Simulation summary

- Sn2ZrSe4Te2 in P3m1: rVV10 K_0 32 GPa
- OsScLa in P4/nmm: PET-MAD-S 1.6 (machine-learned potential) (remark: doubtful: it relaxed to a cell whose proportions differ from the given one's by over 8%) K_0 82 GPa
- ordered Ta0.5Nb0.5C in P-6: PBEsol K_0 262 GPa
- half-Heusler PtHfGe in F-43m: optB88-vdW K_0 149 GPa
- Mo3TaW2 in P2/m: EAM (force field) K_0 271 GPa
- In2AuAgTe4 in Fmm2: PET-MAD-S 1.6+D3(BJ) (machine-learned potential) K_0 21 GPa
- Mg3Cu2Rh in P4/mmm: MACE-MPA-0 (machine-learned potential) K_0 76 GPa
- RbKCs2S2 in P-4m2: HSE03+SOC K_0 16 GPa
- Rb2HCl in P4/mmm: PET-OMAD-S (machine-learned potential) K_0 14 GPa
- LaAcCs2Se4 in P2/m: PET-MAD-S 1.6 (machine-learned potential) K_0 32 GPa
- Cu2CoSiSe4 in I-42m: SevenNet-l3i5 (machine-learned potential) K_0 63 GPa
- Ca2BiSbO6 in R-3: MACE-MPA-0 (machine-learned potential) K_0 120 GPa
- Ga2Zn2Y in I4/mmm: PBEsol K_0 86 GPa
- Al3Sc2La in P4/mmm: PBEsol K_0 70 GPa
- GaTi2Hf in Pmmm: PET-MAD-S 1.6 (machine-learned potential) K_0 103 GPa
- GaInLa in P3m1: PBEsol K_0 61 GPa
- PbSi5C6 in P31m: PBEsol K_0 198 GPa
- Ga2Pt4CaSr3 in C2: PBEsol K_0 77 GPa
- GaCu2Ti in P4/mmm: HSE06 (remark: doubtful: it relaxed to a cell whose proportions differ from the given one's by over 8%) K_0 121 GPa
- Nb2CoRh5 in I4/mmm: PBEsol K_0 278 GPa
- FeCrF6 in R-3: PBEsol (remark: not the ground state) K_0 23 GPa
- SrS4 in P2/m: PBEsol K_0 33 GPa
- NaCs2P in P63/mmc: PBEsol K_0 9 GPa
- Cd2Ba in Fd-3m: SevenNet-0 (machine-learned potential) K_0 27 GPa
- TiZr2Se6 in C2/m: rVV10 K_0 36 GPa
- Ru4V3Zr in P4/mmm: PBEsol K_0 236 GPa
- Ga2Cu2TeSe3 in C2: r2SCAN K_0 63 GPa
- RhLiS2 in R-3m: PBEsol K_0 73 GPa
- Pd2NbTi3 in P4/mmm: r2SCAN K_0 154 GPa
- PtRh2Ru in I-4m2: PET-OMat-S (machine-learned potential) K_0 257 GPa
- BaSr2Cu3O6 in C2/m: PBEsol K_0 118 GPa
- GaPV2O8 in C2/m: SevenNet-l3i5 (machine-learned potential) K_0 90 GPa